{"compound": "Ti2Ag", "space_group": "I4/mmm", "system": "(001) surface, 17.9 Å film", "method": "PBE", "electron work function [eV]": 3.9}